Calculated properties

| Compound | Case | Method | Remark | ΔEB(In 1s, initial state) with respect to the pristine-film In average [eV] | In 1s binding energy shift in the initial-state approximation, relative to the same atom without the defect [eV] |
|---|---|---|---|---|---|
| InGaZnO4 (amorphous, quench rate = 270 K/ps) | In atom (bonded to 4 O; 3.65 Å from the defect) at an O vacancy (charge 0; the missing O was bonded to 1 In, 2 Ga and 1 Zn; nearest metals In at 1.2 Å, Ga at 1.7 Å, Ga at 2.3 Å, Zn at 2.6 Å and In at 3.6 Å) | DFT (r2SCAN) | not checked against measurements; a learned potential made the glass; with the core hole its sign may differ | 0.57 | 0.06 |